Calculations on the (010) facet of Sc2AgGa2 intermetallic (C2/m) (film 6.3 angstroms in thickness) with rMS-RPBEl yield a mean density of states in a window of roughly ±0.2 eV centred on E_F of 0.941 states/eV per atom.

Calculations on the (10-10) facet of CoPtCu4 intermetallic (P-3m1) (film 13.5 angstroms in thickness) with GGA-PBEsol yield a mean density of states in a window of roughly ±0.2 eV centred on E_F of 0.634 states/eV per atom, a spin polarisation of the electronic states near the Fermi level of -40.80 % and a maximum local spin moment of 1.643 Bohr magnetons.